Calculated properties

* hexagonal N3Sr3Ta (#176): r²SCAN computed least direct gap slope with log volume -2.15 eV, hydrostatic bulk modulus 63.2 GPa
* monoclinic Co3O13P3Sr (#11): r²SCAN+U computed least direct gap slope with log volume -5.02 eV, log moment slope with log volume 0.18, hydrostatic bulk modulus 87.9 GPa
* orthorhombic Na4P2Se6 (#64): r²SCAN+rVV10 computed least direct gap slope with log volume 1.01 eV, hydrostatic bulk modulus 21.0 GPa
* monoclinic BiLaO2Se (#11): r²SCAN computed least direct gap slope with log volume -3.49 eV, hydrostatic bulk modulus 77.3 GPa
* orthorhombic CsTe3YZn (#63): r²SCAN+rVV10 computed least direct gap slope with log volume 1.01 eV, hydrostatic bulk modulus 21.5 GPa
* orthorhombic As2CaSnZn (#36): r²SCAN computed least direct gap slope with log volume -0.59 eV, hydrostatic bulk modulus 46.1 GPa
* monoclinic BiClCrO4 (#12): r²SCAN computed least direct gap slope with log volume 2.70 eV, hydrostatic bulk modulus 48.4 GPa
* Ruddlesden-Popper BaFe2La2O7: r²SCAN+U computed least direct gap slope with log volume -0.13 eV, log moment slope with log volume 0.12, hydrostatic bulk modulus 159 GPa
* MnCr2V3(PO4)6 (P1): r²SCAN+U computed least direct gap slope with log volume 0.99 eV, log moment slope with log volume 0.24, hydrostatic bulk modulus 145 GPa
* BaSrHfO4 (I4mm): r²SCAN computed least direct gap slope with log volume -0.26 eV, hydrostatic bulk modulus 125 GPa
* monoclinic MgO6Si2Sr (#15): r²SCAN computed least direct gap slope with log volume -5.03 eV, hydrostatic bulk modulus 74.6 GPa
* HfZrO4 (I41md): r²SCAN computed least direct gap slope with log volume -0.90 eV, hydrostatic bulk modulus 188 GPa
* WMoSe2S2 (P-6m2): r²SCAN+rVV10 computed least direct gap slope with log volume -1.38 eV, hydrostatic bulk modulus 40.3 GPa
* CsCuSe4 (P212121): r²SCAN+rVV10 computed least direct gap slope with log volume 0.47 eV, hydrostatic bulk modulus 17.5 GPa
* C14H18O12S2Zn (P-1): r²SCAN+rVV10 computed least direct gap slope with log volume 0.72 eV, hydrostatic bulk modulus 23.6 GPa
* monoclinic O5V2 (#14): r²SCAN+rVV10 computed least direct gap slope with log volume -1.00 eV, hydrostatic bulk modulus 33.1 GPa [measured: O5V2 (Pmmn): bulk modulus 50 GPa]
* Na2Cu5Si4O14 (P-1): r²SCAN computed least direct gap slope with log volume -0.55 eV, log moment slope with log volume 0.01, hydrostatic bulk modulus 27.2 GPa
* monoclinic GeN3P (#4): r²SCAN computed least direct gap slope with log volume -6.12 eV, hydrostatic bulk modulus 118 GPa
* monoclinic LaO11Ta3Ti (#5): r²SCAN computed least direct gap slope with log volume -2.41 eV, hydrostatic bulk modulus 181 GPa
* tetragonal Ga2PSb (#122): r²SCAN computed least direct gap slope with log volume -8.38 eV, hydrostatic bulk modulus 68.2 GPa
* BaSnF6 (R-3): r²SCAN computed least direct gap slope with log volume -4.24 eV, hydrostatic bulk modulus 43.1 GPa
* monoclinic AgF5Pt (#15): r²SCAN computed least direct gap slope with log volume -0.64 eV, hydrostatic bulk modulus 19.1 GPa
* ZnTe (P6422): r²SCAN+rVV10 computed least direct gap slope with log volume -5.67 eV, hydrostatic bulk modulus 57.2 GPa [measured: ZnTe (F-43m): bulk modulus 50.9 GPa]
* monoclinic Ag3O8P2Sc (#12): r²SCAN computed least direct gap slope with log volume -2.96 eV, hydrostatic bulk modulus 83.0 GPa
* SrInNbO5 (C2/c): r²SCAN computed least direct gap slope with log volume -4.07 eV, hydrostatic bulk modulus 74.8 GPa
* InGe2NbO8 (I-4m2): r²SCAN computed least direct gap slope with log volume -2.50 eV, hydrostatic bulk modulus 213 GPa
* hexagonal perovskite Ba3LaO9Ru2: r²SCAN computed least direct gap slope with log volume 2.44 eV, log moment slope with log volume 0.14, hydrostatic bulk modulus 116 GPa
* triclinic Bi2FeO6Ti (#1): r²SCAN+U computed least direct gap slope with log volume 1.30 eV, log moment slope with log volume 0.00, hydrostatic bulk modulus 78.9 GPa
* orthorhombic CuFO2 (#31): r²SCAN computed least direct gap slope with log volume 0.58 eV, log moment slope with log volume 0.93, hydrostatic bulk modulus 91.5 GPa
* SrSnS3 (R-3): r²SCAN+rVV10 computed least direct gap slope with log volume -0.66 eV, hydrostatic bulk modulus 57.7 GPa
* orthorhombic La2O7Ti2 (#36): r²SCAN computed least direct gap slope with log volume 3.36 eV, hydrostatic bulk modulus 133 GPa
* rhombohedral Cs2O6Se2Sr (#166): r²SCAN computed least direct gap slope with log volume -0.38 eV, hydrostatic bulk modulus 33.2 GPa